{"formula": "B-Ta2O5", "sg": "C2/c", "xc": "the study of doping limits (r2SCAN, against HSE06's band edges)", "lowest Fermi level attainable by p-type doping, referenced to the VBM [eV]": 1.74, "n-type Fermi-level limit below EC [eV]": -0.47}
{"formula": "Cd2ZnSe3", "sg": "Cc", "xc": "the study of doping limits (r2SCAN, against HSE06's band edges)", "lowest Fermi level attainable by p-type doping, referenced to the VBM [eV]": -0.22, "n-type Fermi-level limit below EC [eV]": -0.76}
{"formula": "Y5AgSe8", "sg": "C2/m", "xc": "the study of doping limits (r2SCAN, against HSE06's band edges)", "lowest Fermi level attainable by p-type doping, referenced to the VBM [eV]": 0.68, "n-type Fermi-level limit below EC [eV]": 0.55, "minimum of the electron and hole doping limits [eV]": 0.55}
{"formula": "PtSbAs", "sg": "P213", "xc": "the study of doping limits (r2SCAN+rVV10, against HSE06's band edges)", "lowest Fermi level attainable by p-type doping, referenced to the VBM [eV]": -1.60, "n-type Fermi-level limit below EC [eV]": -1.01}